Computed values

When the gas-phase dissociation TiF4(NH3)⁺ (in loosely held pieces) → TiF4 + NH3⁺ is calculated with ωB97M-V//ωB97X-D3(BJ) (remark: not checked against measurements), the D(0 K) is 0.52 eV.
When an interstitial O2 molecule in a-InGaZnO of composition In:Ga:Zn = 1:1:2 (site by a void, relaxed structure for q = 0: triplet O2, zero metal coordination on each O) is calculated with r²SCAN (remark: a learned potential made the glass; not checked against measurements, and a related check on crystals missed; one site in one model; includes a lasting rearrangement of the glass), the correlation energy U including structural relaxation is -0.15 eV.
When P_{O} in monoclinic IGZO (InGaZnO4) in P2/m (Ga and Zn ordered in rows, charge 0, spin 1/2, on the O site with 2 Ga and 2 Zn at a mean 2.03 Å, about Cs symmetry, nucleus: In with 6 O at 2.13 to 2.24 Å, 3.44 Å from the atom with the most spin) is calculated with r2SCAN on HSE06 geometries (remark: this charge is never the stable one; the isotropic part lacks core polarization), the A_iso(¹¹⁵In) is -33.3 MHz and the b(¹¹⁵In) (A∥ = a + 2b) is -0.16 MHz.
When Ti(N(CH3)2)2Cl2 adsorbed on Al-terminated γ-TiAl(110) is calculated with detailed balance with unit sticking on r2SCAN+rVV10//rev-vdW-DF2 (remark: the same calculation in rev-vdW-DF2 missed its lab check on binding energies; the slab's lower magnetic state isn't used), the log10 of the desorption rate constant in s⁻¹ at 200 °C is -3.9, the log10 of the desorption rate constant in s⁻¹ at 300 °C is 0.5 and the log10 of the desorption rate constant in s⁻¹ at 400 °C is 3.6.
When a-Al2O3/a-InGa3Zn2O8 interface with a nearby oxygen vacancy (at a depth of 1.9 Å in amorphous Al2O3 from interface 2, 2-fold coordinated by Al) is calculated with HSE (remark: one site in one model; one charge is only metastable; not converged with the cell's size; a lower structure may be missing; this method missed its lab check; includes rebonding), the E − EV of amorphous InGa3Zn2O8 for the vertical +1 → +2 transition is 1.96 eV, the structural relaxation energy after vertical charging, q = +1 to q = +2 is 2.63 eV and the configuration-coordinate difference ΔQ between the +2 and +1 charge states is 18.6 amu^½ Å.
We ran rev-vdW-DF2 on C adatom overlayer on Co(0001) (0.85 nm² surface supercell) (remark: not checked against measurements) and found that its mean reaction energy per adsorbate for forming the adlayer from CH4(g) and H2(g), at 1.2 nm⁻² is 1.84 eV.
When Si3H8 adsorbed on the Si-terminated (112) surface of tetragonal WSi2 precovered with Si at 9.6 nm⁻² (1.24 nm² surface supercell) is calculated with r2SCAN+rVV10//rev-vdW-DF2 (remark: the same calculation in rev-vdW-DF2 missed its lab check on clean surfaces), the adsorption energy (negative values indicate binding) is -0.74 eV and the change in adsorption energy relative to the clean surface (positive = weaker binding) is -0.22 eV.
When C on Si's site next to a vacancy of Si in diamond cubic Si in Fd-3m (in the lowest form on its migration path) is calculated with DD-r2SCAN (remark: a rival form or path lies close; the same calculation in r2SCAN missed its lab check), the lowest eigenvalue of the elastic dipole tensor in charge state 0 (positive for lattice expansion) is -32.1 eV, the middle principal value of the elastic dipole tensor Pij at q = 0 (positive = expands the crystal) is -16.3 eV and the highest principal component of the elastic dipole tensor, P_max (charge state 0, positive for expansion of the host) is -4.5 eV.
When gaseous FeCp(OH) (name: (cyclopentadienyl)(hydroxo)iron) is calculated with ωB97M-V//ωB97X-D3(BJ) (remark: a ground state's spin is unsure; spin-contaminated), the ΔE_relax (cation, neutral geometry → cation geometry) is -0.23 eV.
When ZrCl4 adsorbed on the hydroxylated bixbyite In2O3 (111) surface (3.4 bridging OH nm⁻²) (undissociated, 0.56 molecules/nm²) is calculated with r2SCAN+rVV10 (remark: at best metastable, as a reacted form is lower in r2SCAN+rVV10; a bond of the surface opens), the net QTAIM charge of the adsorbate is -0.16 e and the VL shift upon adsorption is 1.19 eV.
When gaseous TeO2⁻ (doublet, anion of: tellurium dioxide) is calculated with ωB97X-D3(BJ), the distance between the central Te atom and a coordinating O atom is 1.831 angstrom and the O–Te–O angle is 109 degrees.
When a surface W atom (bonded to 10 W, and to N of the adsorbate; 0.1 Å above the adsorbate-free surface's top heavy atom; one of 2 alike) beside intact adsorbed N2H4 on bare W(110) slab (surface concentration Γ = 0.88 nm⁻²) is calculated with r2SCAN on r2SCAN+rVV10 geometries, the W Bader charge (ground state) is 0.17 e and the Bader charge of W with the core hole (hole charge included) is -0.41 e.
We ran HISS on an interstitial O2 molecule in a-InGaZnO of composition In:Ga:Zn = 4:1:1 (void-adjacent site where it sits as triplet O2 in charge state 0, one O not bonded to any metal, the other bonded to In at 2.48 Å) (remark: a learned potential made the glass; not checked against measurements, and a related check on crystals missed; one site in one model; includes a lasting rearrangement of the glass) and found that its transition level ε(2−/0) measured down from the CBM is 0.93 eV, its transition level ε(−/0) measured down from the CBM is 1.12 eV and its transition level ε(2−/−) measured down from the CBM is 0.74 eV.
When gaseous Ga(OH)⁺ (doublet, cation of: hydroxogallium) is calculated with ωB97X-D3(BJ), the mode 1 harmonic frequency (3 modes sorted low to high) is 631 cm⁻¹, the mode 2 harmonic frequency (3 modes sorted low to high) is 818 cm⁻¹ and the mode 3 harmonic frequency (3 modes sorted low to high) is 3759 cm⁻¹.
We ran RPBE on r2SCAN+rVV10 geometries on one Ni adatom on unsupported graphene with one missing C atom, under 4% biaxial tension (remark: the same calculation in r2SCAN+rVV10 missed its lab check) and found that its adsorption energy at the most stable site, relative to the isolated atom (positive = bound) is 6.71 eV, its energy of the transition state for crossing the sheet, with the free atom as zero is -5.53 eV, its energy at the most stable site relative to an adatom on the pristine sheet is -5.51 eV and its energy relative to an adatom on the pristine sheet at the transition state for passing through is -4.33 eV.
We ran HSE06 ΔSCF on r2SCAN geometries on H_{i} in alpha-beryllia (charge +1, atom: O with 1 H at 0.96 Å and 3 Be at 1.68 Å, 1.0 Å from the defect) (remark: such values missed their lab check) and found that its O 1s XPS chemical shift relative to the defect-free host is 2.51 eV.
We ran transition-state theory on ωB97M-V//r2SCAN+rVV10 on the etch step (*O)3Si(OH) + HF(g) + HF(g) → (*O)2SiF(OH) + *OH + HF(g) (HF breaking the Si-O back bond, with a second HF as the proton's relay) on amorphous SiO2 (4.1 OH/nm²) (starting geometry around one Si atom: Si-O bonds of 1.60, 1.63, 1.64 and 1.64 Å, in a cell of 1.45 nm²) (remark: r2SCAN+rVV10 missed its lab check on barriers; one patch of a glass that a learned potential made; one site of one small amorphous model; the surface is metastable, as it has a lower form) and found that its log10 of the rate constant (s⁻¹) from the adsorbed state at 25 °C is -5.5, its log10 of the rate constant (s⁻¹) from the adsorbed state at 250 °C is 2.0 and its log10 of the rate constant (s⁻¹) from the adsorbed state at 600 °C is 5.9.
When monoclinic Bi7Cu4S12 in C2/m (r2SCAN-optimized geometry with lattice parameters b < c < a) is calculated with r2SCAN with spin–orbit coupling + Boltzmann transport with a constant mean free path (remark: the same calculation in r2SCAN missed its lab check; so anisotropic that a polycrystal's value can lie far from the mean), the apparent carrier concentration from the magnitude of the mean Hall coefficient at 295 K is 0.122 ×10²² cm⁻³ and the Hall mobility per nanometre of carrier mean free path (T = 295 K) is 5.46 cm² V⁻¹ s⁻¹.
We ran r²SCAN on P_{Si}-V_{N} in β-silicon nitride in P6_3/m (charge 0, on the N site with 3 Si at 1.73 to 1.74 Å, atom: Si with 3 N at 1.75 to 1.80 Å, 1.6 Å from the defect) (remark: the vacancy's electrons may be shared out unevenly) and found that its net Bader charge on Si in the ground state is 2.23 e and its Bader charge difference Δq of Si (defective minus pristine crystal) is -0.85 e.
We ran r2SCAN+rVV10 on single Pd atom on free-standing monolayer 1H-MoS2 with a V_MoS3 vacancy complex (one Mo and three neighbouring S, cut from the upper face) (as-landed position, atom supplied from below) and found that its Bader effective charge of Pd, positive for electron loss is 0.13 e, its m_Hirshfeld(Pd) is 0.00 μ_B, its N↑ − N↓ is 0 μ_B, its shortest Pd-S distance is 2.30 angstrom and its shortest Pd-Mo distance is 2.71 angstrom.
When a C atom (bonded to H, C and N; 3.0 Å above the adsorbate-free surface's top heavy atom) of intact adsorbed imidazole on bare Cu(111) slab (surface concentration Γ = 1.14 nm⁻²) is calculated with r2SCAN ΔSCF on r2SCAN+rVV10 geometries (remark: not checked against measurements), the initial-state part of the C 1s shift (relative to C bonded to H, C and N in gaseous imidazole, 1.37 and 1.37 Å from its heavy neighbours, after adding the adsorbate-free surface's work function) is 2.13 eV.
When the etch step *MoO + *O → MoO2(g) (the Mo is an adatom, and takes O from the terrace) on Mo(110) + 8.0 O nm⁻² (terrace) (surface unit cell of 1.12 nm²) is calculated with rev-vdW-DF2//r2SCAN+rVV10 (remark: not checked against measurements), the activation barrier from the start of the path is 0.54 eV and the reverse activation barrier relative to the adsorbed products is 0.20 eV.
We ran harmonic transition-state theory on rev-vdW-DF2 on the surface reaction CH3CHCH_ads → CH3CCH_ads + H_ads on RhAl(110), Al/Rh termination (remark: this method missed its lab check on barriers) and found that its base-10 logarithm of the forward reaction rate constant in s⁻¹ at 200 °C is 7.4, its base-10 logarithm of the forward reaction rate constant in s⁻¹ at 300 °C is 8.4, its base-10 logarithm of the forward reaction rate constant in s⁻¹ at 400 °C is 9.1 and its log10(k_rev/s⁻¹) at 300 °C, per site at unit coverages is 3.4.
When the aqueous cleavage of the Ta-N bond of TaO(OH)2-NHTaO(OH)2 (a cluster model of the oxidised surface of a nitride of Ta) by water (3 further explicit waters, in pure water, hydrolysis) is calculated with ωB97M-V/SMD//B3LYP-D4 (remark: this method missed its lab check; the change with temperature is unreliable; the metal has fewer neighbors than in many solids, so may react far more easily than its film; the metal may hold too few waters; ωB97M-V's barriers on metals are below measured ones; forms with a further bridge, which can be much lower, were left out), the Gibbs free energy of activation ΔG‡ at 80 °C for the greatest climb from the reactants or any previously reached minimum is 43.8 kJ/mol, the log10 of the reaction rate per bond in 1/s from the Eyring equation for pure water at 80 °C is 6.4, the Gibbs free energy of activation ΔG‡ at 160 °C for the greatest climb from the reactants or any previously reached minimum is 43.9 kJ/mol and the log10 of the reaction rate per bond in 1/s from the Eyring equation for pure water at 160 °C is 7.7.
We ran HSE06-D3(BJ)//r2SCAN+rVV10 on the reaction Mg(C5H5)2(g) → MgC5H5* + C5H5* (dissociative adsorption; MgC5H5 goes to the In atom and C5H5 to the P atom) at two top atoms that surface each other across a trough (bare In and bare P) on clean (110) face of InP (surface cell area 1.47 nm²) (remark: r2SCAN+rVV10 missed its lab check on barriers; a lower path may exist) and found that its Ea from an intermediate is 1.34 eV, its energy of the transition state above the separated reactants is -0.12 eV, its activation energy of the reverse reaction starting from an intermediate is 0.44 eV and its Ea,overall (largest energy increase from any state to a later one) is 1.34 eV.
When Sn on Ga's site in zinc-blende GaAs in F-43m (in its lowest form at each charge) is calculated with r²SCAN, the trace of the relaxation volume tensor for q = +1, EF at the VBM is 12.7 Å³, the relaxation volume at charge +1, Fermi level at the bottom of the conduction band is 30.5 Å³, the ∂E^f/∂ε_biax, (001) plane, tensile ε > 0, q = +1, EF = VBM is -66 meV/% and the slope of defect formation energy vs. tensile strain, uniaxial stress along [110], charge +1, Fermi level at the valence band edge is -32 meV/%.
We ran scalar-relativistic r2SCAN on an isolated pair of neutral P and Nb atoms (lowest electronic state found, spin-unrestricted) and found that its ⟨S²⟩ at 1.8 Å is 2.02 and its ⟨S²⟩ at 2 Å is 2.06.
When the reaction AlH3F* + RuOF3* → RuHOF3* + AlH2F* on Ru(0001) is calculated with rev-vdW-DF2 (remark: this method puts whole depositions too far uphill), the energy change of the surface reaction, each species adsorbed on its own is 0.44 eV.
When Pb(acac)2(s) (4 formula units per primitive cell of the P21/c molecular crystal) is calculated with rev-vdW-DF2, the ρ_calc is 2.414 g/cc, the unit cell dimension along the unique axis is 7.788 angstrom and the lowest zone-centre optical phonon wavenumber is 16 cm⁻¹.
When a one-layer-thick CuInP2S6 sheet with a CuInP2S6-type crystal structure (+4% isotropic in-plane strain, structural relaxation from a polar state, polarization directed upward) is calculated with DFT-LDA (remark: not checked against measurements), the VB edge position relative to E_vac on the upper side is -6.130 eV and the conduction band minimum relative to the top vacuum level is -4.771 eV.
We ran GGA-PBEsol on Mn on Fe's site in bcc Fe in Im-3m (remark: the same calculation in RPBE missed its lab check) and found that its triply degenerate eigenvalue of the elastic dipole tensor (> 0 for dilatation of the crystal) is -0.3 eV.
When the reaction [Ni(C6H5N3)(H2O)5]²⁺ ⇌ [Ni(C6H4N3)(H2O)5]⁺ + H⁺ in aqueous solution (ligand, in any protonation state: benzotriazole) is calculated with ωB97M-V/C-PCM//B3LYP-D4 with no outer waters and a literature proton hydration energy (remark: the same calculation in ωB97M-V/SMD missed its lab check), the pK_a at 25 °C is 3.1.